Calculated properties

We ran DFT (r2SCAN) on Cu8Rb3Se6 in C2/m, No. 12 and found that its magnetization M is 0.0 Bohr magnetons per atom.
We ran DFT (r2SCAN) on Co3Mn2Sb2 in R3m, No. 160 and found that its formation energy is -0.1 eV per atom.
We ran r2SCAN+U on CrF6Re in I4/mmm, No. 139 and found that its max. atomic moment is 3.13 μB, its magnetization is 0.00 T and its magnetic energy difference ΔE = E_other − EFM (lowest-energy other order) is -67 meV per magnetic atom.
When BNaO3Zn in C2/c, No. 15 is calculated with hybrid DFT (HSE06), the average volume per atom is 10 Å^3/atom.
When MnFe2TiO6 in R3 is calculated with r2SCAN linear response, the spin-wave stiffness D from linear response is 442 meV Å².
We ran DFT (r2SCAN) on NiAs-type MnSe in P63/mmc and found that its theoretical density is 5.63 g cm⁻³, its signed distance to the hull of all other phases (positive above) is 14 meV per atom and its cohesive energy Ec is 3.80 eV per atom. In the lab, MnSe (α, Fm-3m) shows a cohesive energy of 697.9 kJ/mol (0 K, mass spectrometry). In the lab, MnSe (α, NaCl type, Fm-3m) shows a density of 5.47 g/cm³ (X-ray lattice constant).
When Ga4Hf4TaY in Pm, No. 6 is calculated with DFT (r2SCAN), the magnetization M is 0.1 Bohr magnetons per atom.
When calcium carbonate in R32, No. 155 is calculated with hybrid DFT (HSE06), the calculated direct band gap is 7.35 eV and the theoretical density is 2.65 g cm⁻³. As measured, CaCO3 (calcite, R-3c) has a density of 2.71 g/cm³ (at STP).
When Ba2BiH in R-3m, No. 166 is calculated with DFT (r2SCAN), the magnetization M is 0.0 Bohr magnetons per atom.
When TiMn2Fe4Al4Si2 in Immm is calculated with DFT (r2SCAN), the calculated band gap is 0.0 eV.
When Pb2SmTl in P4/mmm, No. 123 is calculated with DFT-PBEsol, the theoretical density is 11.65 g cm⁻³ and the density of states at the Fermi level is 0.31 per eV per atom.
We ran r2SCAN+rVV10 on K2HfCl6 in I4/m and found that its magnetization M is 0.0 Bohr magnetons per atom.